Computed values

compound, space group, theory, electronic DOS at the Fermi energy [per eV per atom]
Sc2Ni2Ga, C2/c, r2SCAN meta-GGA, 0.64
Al3Ag7Ca2, #10, r2SCAN meta-GGA, 0.41
GaRh4Mn2Ge, #166, r2SCAN meta-GGA, 0.14
AuYLaSi3, #69, r2SCAN meta-GGA, 0.34
Zn6Ag12Mg, #148, r2SCAN meta-GGA, 0.26
ordered Hf0.5Ti0.5Ni2, #216, r2SCAN meta-GGA, 0.83
Ru4CaB4, #137, r2SCAN meta-GGA, 0.79
ordered In0.25Ga0.75, #225, r2SCAN meta-GGA, 0.38
ZnIr2Mg6, #136, r2SCAN meta-GGA, 0.28
GaCuV4C2, #187, r2SCAN meta-GGA, 0.60
Y2VNi9, P4/mmm, r2SCAN meta-GGA, 0.32
TiZr2N3, #71, r2SCAN meta-GGA, 0.38
CaMg4Ir, Pmma, r2SCAN meta-GGA, 0.49
Y4SrSe5, #12, r2SCAN+rVV10, 0.40
LaGeSi, #71, r2SCAN meta-GGA, 0.47
U2AgTl3S6, #12, r2SCAN+rVV10, 0.15